Computed values

formula	symmetry	theory	total magnetic moment per atom [Bohr magnetons per atom]
triclinic GaVO₄	P-1	HSE06	0.00
tetragonal SrZr₅SbN₃	I-4m2	r2SCAN	0.00
orthorhombic LiAlCr₂V₂O₈	Imm2	r²SCAN+U	0.14
orthorhombic Ta₄BC₃	Cmcm	r2SCAN	0.00